DFT results

## YRh3Bi2(0001) [P6/mmm, hexagonal]
r2SCAN+rVV10 results
surface energy: 0.6 J/m2

## Li7MgCu4Ge4 [P-43m], (111) surface
r2SCAN+rVV10 results
surface energy: 1.0 J/m2